First-principles data

Crystal  System  Theory  Remark  Infrared intensity (per cell, summed over both in-plane directions) [km/mol]
otherwise hydrogen-terminated Si(111) surface  band of the rock of SiH3 bonded to Si (2 modes per cell) at the reacting site after the step SiH4(g) → SiH3* + H* (at two neighbouring top atoms (bare Si and bare Si)), lateral cell size 1.2 nm²  GGA-PBEsol  not checked against measurements; the product may have lower forms; rough, from few k-points  17